Calculated properties

TaSi4GeC4 (space group Cm) by r²SCAN+SOC => density of states within about 0.2 eV of the Fermi energy 0.266 states/eV per atom